DFT results

We ran HISS on molecular N₂ trapped interstitially in an amorphous In/Ga/Zn oxide, In:Ga:Zn = 2:3:1 (remark: a learned potential made the glass; not checked against measurements; a lower hop is often missed; one hop doesn't show how mobile it is) and found that its standard deviation over sites beside voids of the lowest single-hop barrier (charge 0, N2 moves to another place) is 0.82 eV.
We ran harmonic transition-state theory on RPBE//rev-vdW-DF2 on loss of one H atom from adsorbed CH₃C(CH)O to the surface, forming CH₃C(C)O* and H*, on Al-terminated RuAl(100) and found that its log10 of the forward rate constant in s⁻¹ (200 °C) is -4.2, its log10 of the forward rate constant in s⁻¹ (300 °C) is -1.3, its log10 of the forward rate constant in s⁻¹ (400 °C) is 0.7 and its log10 of the backward rate constant in s⁻¹ (300 °C, per site at unit coverages) is 2.1.
We ran HSE06+rVV10 on r2SCAN+rVV10 geometries on single Zr atom on free-standing monolayer 1H-MoSe₂ with a V_MoSe6 vacancy complex (one Mo and its six Se neighbours missing) (adsorption configuration, supercell of 74 atoms excluding the adatom) and found that its highest filled level relative to the vacuum (on the atom's side) is -5.72 eV and its lowest empty level relative to the vacuum (on the atom's side) is -5.25 eV.
When the etch step (*Si)2(*SiI)SiI + Cl2(g) → (*Si)2SiICl + *SiICl (Cl2 breaking the Si-Si dimer bond) on Si(100)-(2×1), with one I on each dimer atom (1.18 nm² cell) is calculated with rev-vdW-DF2//r2SCAN+rVV10 (remark: r2SCAN+rVV10 missed its lab check on barriers; a lower path may exist; includes the strain of a crowded layer; the saddle may be that of another motion), the activation barrier (from the adsorbed state) is 1.28 eV, the transition-state energy (relative to the separated reactants) is 1.01 eV, the reverse barrier (from an intermediate) is 0.95 eV and the overall barrier (largest rise from any state to a later one) is 1.28 eV.
We ran HSE on a titanium–scandium defect pair (Ti(Hf)–Sc(Hf)) in baddeleyite-type HfO₂ (charge 0, spin 1/2, about C1 symmetry, nucleus: O with 2 Hf at 2.15 to 2.23 Å and 1 Sc at 2.19 Å, with the most spin) (remark: a lower, rearranged state exists) and found that its principal ¹⁷O hyperfine value (smallest in size) is 74.8 MHz, its principal ¹⁷O hyperfine value (middle in size) is 75.6 MHz, its principal ¹⁷O hyperfine value (largest in size) is -285 MHz and its core-polarization part of the isotropic ¹⁷O hyperfine coupling is 102 MHz.
We ran r2SCAN on HSE06 geometries on an oxygen–boron defect pair (O(C)–B(C)) in diamond (C) (charge 0, spin 1/2, about Cs symmetry, nucleus: O with 2 C at 1.48 Å and 1 B at 1.58 Å, part of the defect, 2.1 Å from the atom with the most spin) and found that its quadrupole coupling eQVzz/h of ¹⁷O is 11.5 MHz and its net spin on the atom (in its Voronoi cell) is 0.090 electrons.
We ran DD-PBE0 on HSE06 geometries on a substitutional cobalt impurity at the silicon site in zinc blende SiGe (#216) (an ordered alloy, charge -1, spin 1, about Cs symmetry, nucleus: Si with 4 Ge at 2.39 to 2.41 Å, 3.92 Å from the atom with the most spin, mean of 2 alike) and found that its net spin on the atom (in its Voronoi cell) is 0.021 electrons.
We ran ωB97M-V/SMD//B3LYP-D4 on HF₂⁻-mediated Ge–O bond scission in the GeO₂ model cluster Ge(OH)₃-OGe(OH)₃ in water (plus 4 explicit H2O, etchant conc. 1 M, proceeding associatively) (remark: this method missed its lab check) and found that its electronic energy of the reactant complex relative to the separated reactants is -75.2 kJ/mol, its electronic energy of the first transition state relative to the separated reactants (Ge-F forms) is -57.9 kJ/mol, its electronic energy of the first intermediate relative to the separated reactants (adduct) is -82.3 kJ/mol, its electronic energy of the second transition state relative to the separated reactants (H transfer) is -72.7 kJ/mol, its electronic energy of the second intermediate relative to the separated reactants (adduct) is -74.1 kJ/mol and its electronic energy of the third transition state relative to the separated reactants (Ge-O breaks) is -64.1 kJ/mol.
We ran r2SCAN+rVV10//rev-vdW-DF2 on SiH₃* on Ru(0001) bearing 3.1 pre-adsorbed N,N′-dimethylacetamidinate (Me-amd) ligands per nm² (1.59 nm² cell, Me-amd: N,N'-dimethylacetamidinate) (remark: the same calculation in rev-vdW-DF2 missed its lab check on clean surfaces) and found that its formation energy (against SiH4(g) and H2(g)) is -2.33 eV.
We ran RPBE//rev-vdW-DF2 on Ir(CH2CHCHCH2)Cp adsorbed on Ir(111) precovered with 5.6 CO per nm² (1.61 nm² cell) (remark: the same calculation in rev-vdW-DF2 missed its lab check on clean surfaces) and found that its formation energy (against Ir(CH2CHCHCH2)Cp(g)) is 0.60 eV and its change in adsorption energy from the clean surface (positive if weaker) is 0.27 eV.
When an O atom (bonded to 2 Ga and 1 Zn; 3.55 Å from the defect) at interstitial H (charge -1; as H on metal; nearest metals Zn at 1.6 Å, Zn at 1.7 Å, Ga at 3.2 Å, Ga at 3.2 Å and Ga at 3.5 Å) in amorphous oxide of Ga and Zn in the atomic ratio 1:1 is calculated with r²SCAN (remark: not checked against measurements; a learned potential made the glass; usually not the lowest form at this charge; includes a lasting rearrangement of the glass; without the cell's charged background, about 0.2 eV higher per unit of positive charge; with the core hole its sign may differ), the initial-state O 1s binding-energy shift (relative to its element's mean in the defect-free film) is 0.16 eV and the initial-state O 1s binding-energy shift (relative to the same atom without the defect) is 0.07 eV.
When an O atom (bonded to 3 In and 1 Zn; 3.38 Å from the defect) at an O vacancy (charge 0; the missing O was bonded to 1 In, 1 Ga and 2 Zn; nearest metals In at 1.7 Å, Zn at 1.9 Å, Zn at 2.2 Å, Ga at 2.6 Å and In at 3.6 Å) in In-Ga-Zn oxide (amorphous, 3:2:1 metal atomic ratio) is calculated with r²SCAN (remark: such values missed their lab check; a learned potential made the glass; includes a lasting rearrangement of the glass), the quadrupole coupling C_Q of ¹⁷O is -2.72 MHz and the field-gradient asymmetry η is 0.73.
We ran LAK on r2SCAN geometries on F-43m AlSb with [C_Al] = 1.1×10²¹ cm⁻³ (6.25% of Al sites) (periodic impurity array (q = 0), undoped r2SCAN+rVV10 latt. params., w/o SOC) (remark: not checked against measurements) and found that its calculated change in the band gap on doping (between the host-like band edges) is -0.004 eV.
When a surface Zr atom (bonded to 7 O, and to O of the adsorbate; 1.4 Å below the adsorbate-free surface's top heavy atom) beside reacted SiMe3(OMe) (split into C3H9Si (on O) and CH3O (on Zr)) on pristine monoclinic ZrO₂(-111) (surface coverage 0.75 nm⁻²) is calculated with PBEsol ΔSCF on r2SCAN+rVV10 geometries (remark: its lab check passed, but had no case like this; other products may be lower; less sure for a transition metal in a compound), the core-level Zr 3d5/2 binding-energy shift (relative to the substrate's own line) is -0.29 eV.
When a C atom (in CO; bonded to O, and to 3 Ti of the surface) of the adsorbed product of the step CoCp(CO)2 → Co(C5H5)(CO)* + CO* on adsorbate-free Ti (0001) facet (surface coverage 0.84 nm⁻²) is calculated with PBEsol ΔSCF on r2SCAN+rVV10 geometries (remark: not checked against measurements; the product may have lower forms), the core-level C 1s binding-energy shift (relative to C bonded to O and Co in gaseous CoCp(CO)2, after adding the adsorbate-free surface's work function) is -4.49 eV.
We ran r2SCAN+rVV10 on the band of the O-H stretch of OH bonded to Si (one mode per cell) at the reacting site before the step O-SiMe3* + MoO2Cl2 → O-MoO2Cl* + SiMe3Cl (earlier: SiMe3(NMe2) binds at O-H and loses NMe2 as HNMe2) on α-cristobalite SiO2(101) with 4.9 single silanols per nm² (1.6 nm² cell) and found that its mean length of the stretching bonds is 0.963 Å and its Cartesian force constant between the bond's two atoms (along the bond) is 48.9 eV/Å².
When one adsorbed Ge atom on an Zr(0001) substrate is calculated with transition-state theory on PBEsol (remark: the same calculation in r2SCAN+rVV10 missed its lab check on barriers; only a scale, as the barrier is under 3 kT), the rate per path of hopping in the easiest direction (250 °C) is 1.9e+11 s⁻¹ and the rate per path of hopping in the easiest direction (400 °C) is 3.6e+11 s⁻¹.
When Os on Ti's site in tetragonal SrTiO3 (I4/mcm) (charge -1, spin 1/2, about C4h symmetry, nucleus: O with 2 Ti at 1.92 to 1.99 Å and 2 Sr at 2.66 to 2.71 Å, 4.4 Å from the atom with the most spin, mean of 8 alike) is calculated with HSE (remark: some of the distortion may be the host's own), the principal ¹⁷O hyperfine value (smallest in size) is -0.10 MHz, the principal ¹⁷O hyperfine value (middle in size) is -0.12 MHz, the principal ¹⁷O hyperfine value (largest in size) is -0.69 MHz and the core-polarization part of the isotropic ¹⁷O hyperfine coupling is 0.16 MHz.
We ran GGA-PBEsol on non-crystalline Ni₃Al (melt-quench structure, spins initialised parallel) (remark: a learned potential made the glass) and found that its density of states at the Fermi level is 0.84 states/(eV atom) and its energy above the Pm-3m crystal is 0.180 eV/atom.
When a substitutional gadolinium impurity at the carbon site in 4H-SiC (#186) (4H, C(k) site, q = +2, 1 unpaired electron, off-center Gd, phonon-carrier scattering neglected, directionally averaged) is calculated with r2SCAN + T-matrix and Boltzmann transport (remark: this method missed its lab check on dopants that give free carriers; the defect's scattering is probably a little low; leaves out scattering by the defect's spin or reorientation; may not be converged in the phonon mesh), the threshold defect concentration (lowering the lattice thermal conductivity at 300 K by 10%) is 7.9e+17 cm⁻³ and the threshold defect concentration (lowering the lattice thermal conductivity at 300 K by 50%) is 1.5e+19 cm⁻³.
When the reaction Ca(Me2amd)* + F* + H(Me2amd)(g) → Ca(Me2amd)2* + HF(g) (Me2amd = N,N'-dimethylacetamidinate) at a top Ca atom (originally bonded to 7 F) on CaF2(111) (1.52 nm² cell) is calculated with ωB97M-V//r2SCAN+rVV10 (remark: not checked against measurements; a state may be metastable), the reaction energy of the ligand's uptake is 1.16 eV.
When diffusion of the Al vacancy along the coincidence interface of NiAl(110) with O-terminated α-quartz SiO2(0001) (matched at 15:8 surface cells, rotated by 30°, SiO2 strained by 2.9% and 0.8%) is calculated with RPBE (remark: the same calculation in r2SCAN missed its lab check; an idealized interface), the migration barrier (along [001]) is 2.13 eV, the migration barrier (along [1-10]) is 2.58 eV, the migration barrier in the easiest direction minus the bulk's is 0.48 eV and the migration barrier in the easiest direction minus the bulk's, plus the segregation energy is -0.74 eV.
When a Hf atom (bonded to 6 O at 2.06 to 2.29 Å and 1 Cl at 2.47 Å; bonded to the added Cl; 2.7 Å into the amorphous HfO2 from the interface) at an O dangling bond (backed by two Hf) with Cl in place of the O (charge 0; 0.9 Å into the amorphous HfO2 from the interface) in a stack of HfO₂ (amorphous) on WSe₂ (monolayer) is calculated with PBEsol ΔSCF on HSE06+D3(BJ) geometries (remark: atoms' shifts narrowly missed their lab check; one small model of the interface; the frozen core made Hf's shifts 21% too large in test molecules), the core-level Hf 4f binding-energy shift (relative to the mean line inside the amorphous HfO2 without the defect) is 0.02 eV, the initial-state part of the Hf 4f shift (relative to the mean line inside the amorphous HfO2 without the defect) is 0.16 eV and the final-state (screening) part of the Hf 4f shift (relative to the mean line inside the amorphous HfO2 without the defect) is -0.14 eV.
We ran r2SCAN+rVV10 on single Pb atom on freestanding 1H-MoTe₂ monolayer with an Te divacancy formed by removing the top and bottom Te atoms of one column (relaxed adsorption geometry) and found that its Bader charge of Pb is 0.38 e, its Hirshfeld moment of Pb is 0.00 μB, its net spin moment is 0.0 μB and its shortest Pb-Mo distance is 2.99 Å.